| crystal | symmetry | system | functional | remark | substitution energy E_sub [eV] |
|---|---|---|---|---|---|
| AgBi3Br2O4 | Amm2 | substitutional Sn impurity at the Bi site (Sn_Bi) (site 2 of 3), 1 in 9 | DFT (PBEsol) | doubtful: it relaxed to a cell whose proportions differ from the given one's by over 8% | 0.5 |
| CrNiO4Zn | Imma | substitutional F impurity at the O site (F_O) (next to 1 Cr, 2 Ni and 1 Zn), 1 in 16 | DFT (PBEsol) | - | -0.5 |
| B20 nickel monosilicide | P2_13 | substitutional Sn impurity at the Si site (Sn_Si), 1 in 16 | DFT (PBEsol) | - | 1.6 |
| Ag4Al7 | P1 | substitutional Mg impurity at the Ag site (Mg_Ag) (site 2 of 4), 1 in 12 | MACE-MPA-0 (machine-learned potential) | doubtful | 0.0 |
| orthorhombic perovskite lanthanum yttrium oxide | - | substitutional Pb impurity at the Y site (Pb_Y), 1 in 8 | PET-OMat-S (machine-learned potential) | - | 7.2 |
| BiYZr | I4/mmm | substitutional Sb impurity at the Bi site (Sb_Bi), 1 in 10 | HSE06 hybrid DFT | doubtful: it includes the strain energy of another functional's geometry | -0.8 |
| digallium pentatelluride (Ga2Te5) | I4/m | substitutional In impurity at the Ga site (In_Ga), 1 in 8 | HSE06 hybrid DFT | - | 0.1 |
| filled beta-Mn-type Mo3NPd2 | - | substitutional S impurity at the N site (S_N), 1 in 4 | HSE06 hybrid DFT | - | 0.9 |
| Cu3Pt | Pm-3m | substitutional As impurity at the Cu site (As_Cu), 1 in 24 | r2SCAN+SOC | - | -0.2 |
| Co2Si2Zr | I4/mmm | substitutional W impurity at the Zr site (W_Zr), 1 in 5 | HSE06 hybrid DFT | - | 3.6 |
| SeTe5Zn6 | Cm | substitutional Al impurity at the Zn site (Al_Zn) (site 3 of 6), 1 in 18 | PBEsol+D3 | doubtful: it includes the strain energy of another functional's geometry | 0.7 |
| magnesium telluride (MgTe) | R-3m | substitutional Bi impurity at the Mg site (Bi_Mg), 1 in 14 | rSCAN | doubtful: it includes the strain energy of another functional's geometry | 2.8 |
| perovskite calcium stannate | - | substitutional Fe impurity at the Sn site (Fe_Sn), 1 in 8 | HSE06 hybrid DFT | doubtful: it includes the strain energy of another functional's geometry | 1.9 |
| Sc2CrH6 | Fm-3m | V substituting for Cr, 1 in 4 | r2SCAN meta-GGA | - | 0.8 |
| HfN5Ti5 | C2/m | substitutional Zr impurity at the Hf site (Zr_Hf), 1 in 4 | MACE-MPA-0 (machine-learned potential) | - | 0.5 |
| Cu3Pt5 | P1 | substitutional Pd impurity at the Pt site (Pd_Pt) (site 4 of 5), 1 in 15 | PET-OMat-S (machine-learned potential) | - | 0.0 |